compound & system & theory & remark & electronic energy of the product complex relative to the separated reactants [kJ/mol] \\
\hline
O-O-bond-conserving cleavage of the Si-N bond of SiF3-N(SiH3)2 by H2O2 in water (cluster model of silicon nitride) & extra explicit waters: 3, etchant: 1 M, mechanism: associative & ωB97M-V/SMD//B3LYP-D4 & this method missed its lab check & -58.7 \\